| crystal | system | functional | remark | result |
|---|---|---|---|---|
| amorphous InGaZnO4 (cooled at 270 K/ps) | O atom (bonded to 1 In, 1 Ga and 1 Zn; 3.18 Å from the defect) at an O vacancy (charge 0; the missing O was bonded to 3 In and 1 Ga; nearest metals In at 1.5 Å, In at 2.1 Å, In at 2.4 Å, Ga at 2.8 Å and In at 3.7 Å) | r²SCAN | such values missed their lab check; a learned potential made the glass | NQCC C_Q for ¹⁷O 4.33 MHz; ηQ 0.80 |
| amorphous In-Ga-Zn-O (In:Ga:Zn = 1:3:6) | O atom (bonded to 4 Zn; 2.53 Å from the defect) at interstitial H (charge -1; as H on metal; nearest metals Ga at 1.6 Å, Zn at 2.0 Å, Zn at 2.1 Å, Zn at 3.2 Å and Zn at 3.3 Å) | LAK on r2SCAN geometries | such values missed their lab check; a learned potential made the glass; usually not the lowest form at this charge | NQCC C_Q for ¹⁷O 1.50 MHz |
| amorphous In-Ga-Zn oxide (In:Ga:Zn = 2:1:1) | O atom (bonded to 4 In; 3.45 Å from the defect) at interstitial H (charge -1; as H on metal; nearest metals Ga at 1.5 Å, In at 2.3 Å, In at 2.9 Å, In at 3.1 Å and In at 3.3 Å) | LAK on r2SCAN geometries | such values missed their lab check; a learned potential made the glass; usually not the lowest form at this charge; includes a lasting rearrangement of the glass | NQCC C_Q for ¹⁷O 1.45 MHz |
| amorphous In-Ga-Zn oxide (In:Ga:Zn = 1:2:1) | O atom (bonded to 1 In, 1 Ga and 1 Zn; 3.37 Å from the defect) at an O vacancy holding one H (charge -1; as H on metal; the missing O was bonded to 1 In, 2 Ga and 1 Zn; nearest metals Ga at 1.6 Å, In at 1.8 Å, Ga at 2.1 Å, Zn at 2.6 Å and Zn at 3.6 Å) | HSE06 on r2SCAN geometries | such values missed their lab check; a learned potential made the glass; metals trap two of the electrons, and in HSE06 such forms are almost never as stable as charge +1 | NQCC C_Q for ¹⁷O 4.93 MHz |